Simulation summary

Formula	Symmetry	Case	Method	Remark	Result
Mg2Zn3Se4Te	R3m, no. 160	(11-20) surface plane, 8.2 Å thick film	SevenNet-l3i5 (machine-learned potential)	-	surface energy γ 0.30 J m⁻²
Nb4Ru5Ir	P-1	neutral Ir-on-Nb antisite (12-fold site), 30-atom cell	DFT (PBEsol)	-	mean density of states in a window of roughly ±0.4 eV centred on EF 0.727 states/eV per atom
La3FeAl3Si2	P-62m, no. 189	-	DFT (r2SCAN)	-	mean density of states in a window of roughly ±0.2 eV centred on EF 0.530 states/eV per atom
Fe4Rh5Zn	P4/mmm, no. 123	(110) surface plane, 8.4 Å thick film	r2SCAN+rVV10	-	mean density of states in a window of roughly ±0.2 eV centred on EF 0.434 states/eV per atom; spin polarization near EF -43.07 %; maximum site-projected spin moment 3.486 μ_B
Bi2I5Br	P1, no. 1	-	r2SCAN+D3(BJ)	-	mean separation ⟨d⟩ between iodine and its 2 closest neighbors 3.086 Å
K2B2S7	P-1	Ba substituting for K, 1 in 8	PET-OMat-S (machine-learned potential)	-	energy of substitution -1.31 eV
Pb2Sn2SeTe3	C2/m, no. 12	(010) surface plane, 11.1 Å thick film	DFT (LDA)	doubtful: it includes the strain energy of another functional's geometry	surface energy γ 0.50 J m⁻²
CrB-type YGe	-	-	DFT (PBEsol)	-	V/N 22.0 Å³/atom